{"formula": "TiNb5C5", "sg": "C2/m", "xc": "r²SCAN", "reflectance (450 nm) [%]": 47, "reflectance (550 nm) [%]": 52, "reflectance (633 nm) [%]": 52, "reflectance (650 nm) [%]": 52}
{"formula": "Bi2NiPdO6", "sg": "P21/c", "xc": "r2SCAN+U", "quadrupole coupling size (Ni) [MHz]": 5.13, "highest NQR line (Ni) [MHz]": 2.83}
{"formula": "Pt12In3Ga", "sg": "P4/mmm", "xc": "r²SCAN", "interband ε2 (3 eV)": 14, "interband ε2 (5 eV)": 7.4}
{"formula": "Na2SrCaF8", "sg": "Imm2", "xc": "r²SCAN", "computed band gap [eV]": 0.00}